Calculated properties

Calculations on BaZrO3 in the perovskite structure with 1 Sc and 1 F substituting for Zr and O, respectively, per 8 f.u. (most stable configuration found, stress-free, Pm symmetry, pseudocubic setting (a ≤ b ≤ c)) with PBEsol (remark: the same calculation in r2SCAN+rVV10 missed its lab check; the cell is polar, so this may be a frozen ferroelectric's response; its symmetry isn't settled) yield a soft-mode wavenumber along a of 107 cm^-1, a b-axis soft-mode frequency of 99 cm^-1, a c-axis soft-mode frequency of 117 cm^-1, a soft-mode fraction of the ionic dielectric constant along a of 0.25, a ratio of the soft-mode dielectric strength to the ionic permittivity along b of 0.38 and a proportion of the ionic dielectric response along c arising from the soft phonon of 0.34. With DD-r²SCAN, we obtain for C incorporated on the O sublattice in ordered Hf0.5Zr0.5O2 (space group Pc) (O site, CN = 1 Hf + 2 Zr, ⟨d⟩ = 2.11 Å, M = 1 μB (q = +1) and 0 μB (q = 0), metastable geometry for q = +1) (remark: one charge is never the lowest (negative U); the host also self-traps holes; such barriers missed their lab check, and real ones can be far lower) a classical barrier to hole trapping by the defect in charge state 0, from configuration-coordinate curves of 1.23 eV and an E_b (Marcus), hole capture, q = 0 of 1.21 eV. Calculations on Hg incorporated on the Al sublattice in alpha-Al2O3 (+1 charge state, S = 1, near-C3 symmetry) with r²SCAN on HSE06 geometries yield a summed spin population Σρ(Al) of -0.02 electrons, a summed spin population Σρ(Hg) of 0.42 electrons and a summed spin population Σρ(O) of 1.60 electrons. Calculations on Na on Sr's site next to Na on Sr's site in tetragonal SrTiO3 (space group I4/mcm) (charge -1, spin 1/2, about C1 symmetry, nucleus: Na with 8 O at 2.54 to 2.85 Å, part of the defect, 2.83 Å from the atom with the most spin) with HSE06 (remark: this charge is never the stable one; some of the distortion may be the host's own; the isotropic part lacks core polarization) yield an a_iso(²³Na) of -2.17 MHz and an anisotropic ²³Na hyperfine constant b (A∥ = a + 2b) of 0.81 MHz. With LDA, we obtain for one monolayer of Sn2SeTe in the SnS structure type, oriented with Sn,Se above and Sn,Te below (diagonal-displacement phase, variable-cell relaxed) (remark: not checked against measurements) a relative energy (polar phase set to zero) of 2.23 meV per 4-atom cell. With DD-PBE0, we obtain for an interstitial O2 molecule in amorphous In-Ga-Zn oxide (In:Ga:Zn = 5:1:3) (remark: a learned potential made the glass; not checked against measurements, and a related check on crystals missed) a (0/-1) transition level SD over void-adjacent sites of 0.40 eV. Calculations on Te incorporated on the Sb sublattice in ordered AlSb0.125As0.875 (space group F-43m) (alloy with an ordered atomic arrangement) with r²SCAN with HSE06 band edges (remark: this method missed its lab check) yield a max. stable charge state q of 1 e and a lowest value of q among the stable charge states of 0.00 e. Calculations on the band of the Al-O stretch of O bonded to Al, Ga and In (mixed with the In-O stretch of O bonded to Al, Ga and In; the lower in wavenumber of 2 such; one mode per cell) at the reacting site after the step O-H* + O-AlMe2* → (O)2AlMe* + CH4 (earlier: AlMe3 monomer binds at O-H and loses Me as CH4) on a-InGaZnO4 with 6.9 surface OH sites per nm² (slab model with a cell area of 1.2 nm²) with r²SCAN+rVV10 (remark: one small patch, and a learned potential made the glass; noisy force constants; the product may have lower forms) yield a longitudinal Cartesian force constant between the bonded atoms of 9.7 eV/Å² and a relative weight of the specified vibration in the band of 45 %. With HSE06 on r²SCAN+rVV10 geometries, we obtain for Mn in place of Ti paired with a vacancy of O at the head-to-tail 90° domain wall on (101) in tetragonal PbTiO3 (charge 0, defect at (0.5, 0.5, 0.5) and (0.5, 0.5, 0) of the non-polar parent's cell, one defect per 89 Å² of wall) (remark: not checked against measurements) a domain-wall binding energy of the defect (positive = bound) of 0.354 eV and a magnitude of the defect energy difference between the two domains of 0.051 eV. Calculations on an O atom (bonded to 2 In and 1 Ga; to 3 In and 1 Ga without the defect; 2.59 Å from the defect) at an O vacancy (charge +2; the missing O was bonded to 2 In and 1 Ga; nearest metals Ga at 1.8 Å, In at 2.4 Å, In at 2.6 Å, Zn at 3.2 Å and In at 3.5 Å) in amorphous oxide with a metal composition of In:Ga:Zn = 5:1:6 with r²SCAN (remark: such values missed their lab check; a learned potential made the glass) yield a ¹⁷O quadrupolar coupling constant C_Q of -5.57 MHz and an asymmetry η_Q of the quadrupole coupling tensor of 0.66. Calculations on atomic Si adsorbed on Co/Si-terminated CoSi(100) precovered with 13.7 Si per nm² (1.17 nm² cell) with rev-vdW-DF2 (remark: the surface itself rearranges) yield a minimum Si(ads)-Si(surf) bond distance of 2.43 Å. Calculations on the reaction Ir(hfac)(CO)* → Ir(hfac)* + CO* on Ir(100) (hfac: hexafluoroacetylacetonate) with harmonic transition-state theory on r²SCAN+rVV10//rev-vdW-DF2 (remark: the same calculation in rev-vdW-DF2 missed its lab check on barriers; the barrier may be far too high, as the path may not begin at the reactant's lowest pose) yield a log10 of the site-normalized backward rate constant in s⁻¹ at unit coverages, 300 °C of 8.2. Calculations on a neutral Se atom on Ge's site in clean Ge(111)-2×2 with adatoms (1.66 nm² cell) with r²SCAN+rVV10 (remark: this method missed its lab check; includes a rearrangement of the surface) yield a segregation energy L6 → L1 (under adatom), negative = favourable of -1.82 eV. With r²SCAN, we obtain for substitutional Zr on the Hf site at the coherent (111) twin boundary with the mirror plane on the cation layer in hafnium nitride HfN (space group Fm-3m) (remark: not checked against measurements; the reference site may not be converged) an E_seg at the site nearest the fault plane, negative for binding of -0.032 eV and a change in fault energy per 1% of sites, estimated for a dilute random solid solution of 3.3 mJ/m². With HSE06 on r²SCAN geometries, we obtain for GaAlAs2 (P-4m2) containing 1.4×10²¹ Mg atoms/cm³ in place of 12.5% of the Ga atoms (ordered alloy, neutral dopants in a periodic supercell, undoped r2SCAN lattice parameters, without SOC) (remark: this method missed its lab check) a calculated shift in bandgap energy from the undoped to the doped crystal (host-like band edges) of 0.122 eV. Calculations on O diffusion into the Al-terminated NiAl(100) surface (most weakly bound atom of a 10.6 atoms/nm² O adlayer (7 per cell), the rest remaining adsorbed, from its most stable subsurface site within 2.15 Å of the surface to its most stable site at a depth of 2.15–4.3 Å) with RPBE on rescaled rev-vdW-DF2 geometries (remark: not checked against measurements; the layer reconstructs the surface, and other reconstructions may be lower; a whole plane shifted sideways, so it may depend on the slab's size; metastable, as a structure with a displaced host atom lies lower; the saddle leads to a state with a displaced host atom; not the effective barrier, as the route passes a lower minimum that would trap the atom) yield an energy of the saddle point relative to the starting site, without zero-point energy of 1.58 eV. Calculations on the reaction Si-O + HBr → Si-Br + H-O of one molecule with one Si-O bond in organosilicate glass (SiCOH) with one methyl group to three Si (modelled as Si30C10O55H30) (at one 1.63 Å bond picked as typical, with the attacked Si bonded to 3 O and 1 C, and the leaving O to 2 Si at an angle of 144° to the bond) with PBE0-D3(BJ) on r²SCAN+rVV10 geometries (remark: the glass is a bond-switching model; the attacked bond doesn't fully break; a higher saddle may lie on the way) yield a calculated transition-state band gap at Γ of 5.82 eV. Calculations on an aluminum dangling bond with three N neighbours plus an added O atom, near the interface of Si3N4 grown on the polar faces of Al0.25Ga0.75N (site in Al0.25Ga0.75N, distance to interface 1 = 0.7 Å, Al0.25Ga0.75N(0001) metal face next to Si3N4) with r²SCAN (remark: one site in one model; the site was built around H, so may be tight; a lower structure may be missing; the passivant also bonds to other atoms; the defect moves or rebonds away from this site; not checked against measurements) yield an oxygen binding energy (positive when bound, relative to the free atom) for a charge-conserving reaction at q = -1 of 11.07 eV, an energy released on binding a free O atom when E_F lies at the top of the Al0.25Ga0.75N valence band of 5.14 eV, a binding energy relative to an isolated O atom with the Fermi level at midgap of Al0.25Ga0.75N (positive = bound) of 8.04 eV and an O binding energy relative to the gas-phase atom (positive when bound, electron chemical potential at the Al0.25Ga0.75N CBM) of 10.56 eV. Calculations on a Zn atom (neighbours O at 1.90, 2.00, 2.01 and 2.08 Å; nearest metal Ga at 2.79 Å; 2.09 Å from the defect) at an O vacancy (charge +2; the missing O was bonded to 1 In and 2 Zn; nearest metals Zn at 2.0 Å, In at 2.0 Å, Zn at 2.1 Å, Ga at 3.5 Å and In at 3.7 Å) in amorphous oxide with a metal composition of In:Ga:Zn = 1:2:1 with LAK on r²SCAN geometries (remark: such values missed their lab check; a learned potential made the glass; includes a lasting rearrangement of the glass) yield a ⁶⁷Zn quadrupole coupling constant (C_Q) of 22.5 MHz and an asymmetry η_Q of the quadrupole coupling tensor of 0.76. With HISS, we obtain for interstitial hydrogen near the interface of amorphous SiO2 on (010) β-Ga2O3 (z = 3.4 Å into a-SiO2 (z = 0 at interface 1), nearest bonded atoms 1 O at q = +1 and 1 Si at q = -1) (remark: one site in one model; shallow levels aren't counted; its depth differs with its charge) a favored defect charge state with the Fermi level at E_V of β-Ga2O3 of 1 e and a stable charge state q for E_F at conduction-band minimum of β-Ga2O3 of -1 e. Calculations on an O atom (bonded to 3 Ga; 2.56 Å from the defect) at interstitial H (charge +1; as a hydroxyl; nearest metals Ga at 2.3 Å, Ga at 2.3 Å, Zn at 2.4 Å, Ga at 2.7 Å and Zn at 3.0 Å) in amorphous Ga-Zn oxide (Ga:Zn = 1:1) with LAK on r²SCAN geometries (remark: such values missed their lab check; a learned potential made the glass; includes a lasting rearrangement of the glass) yield a ¹⁷O quadrupolar coupling constant C_Q of 4.25 MHz. Calculations on the recoil ejection of SiF from the surface of Cl-terminated Si(111) (initially one Cl per surface Si) with 0.9 Cl atoms per nm² replaced by F (whole SiF group kicked along the outward surface normal, 3 Si–Si bonds to the surface, group's Si atom 2.07 Å below the topmost atom, 1.15 nm² cell, 0 K) with r²SCAN molecular dynamics (remark: this method missed its lab check on differences between elements' cohesive energies; the threshold for a recoil of one of its atoms alone could be quite different) yield a threshold recoil energy of 7.38 eV and a ratio of the threshold recoil energy T_th to the fixed-atom removal energy E_rem of 1.19. Calculations on Os incorporated on the Si sublattice in beta-Si3N4 (charge -1, spin 1/2, about Cs symmetry, nucleus: N with 2 Si at 1.67 Å and 1 Os at 1.89 Å, 1.89 Å from the atom with the most spin) with HSE06 yield an isotropic ¹⁴N hfcc of 7.49 MHz, a nitrogen-14 anisotropic hyperfine parameter (A∥ − a)/2 of 3.01 MHz, a C_Q(¹⁴N) of 0.53 MHz, an asymmetry of the EFG tensor of 0.61, a spin density integrated over the atom's Voronoi cell of 0.050 electrons and a s-orbital spin population in the atom's PAW sphere of 0.002 electrons. With PBEsol ΔSCF on r²SCAN+rVV10 geometries, we obtain for a C atom (in C2H5Zn; bonded to 3 H and C) of the adsorbed product of the step N-H* + ZnEt2 → N-ZnEt* + C2H6 on (111)-oriented TiN with one NH on every N site of the next growth layer (coverage 1.08 × 10¹⁴ cm⁻²) (remark: not checked against measurements; an idealized termination; the product may have lower forms; the hole is probably overscreened in this small cell) a ΔBE (C 1s, adsorbate-free surface WF added) vs. C bonded to 3 H and C in DEZn gas of -2.11 eV.